Calculated properties

Mg1 O2 Sr1 (space group #129) by AK13 => electron band mass 0.70 m0
Bi2 Na1 O6 Sc1 (space group #146) by N12 => electron band mass 0.54 m0
Mg3HfZrTiN6 (space group C2) by r2SCAN+D3(BJ)-ATM (remark: doubtful) => electron band mass 0.42 m0
S3 Se3 Sn2 Ti1 (space group #156) by HLE16 => electron band mass 0.49 m0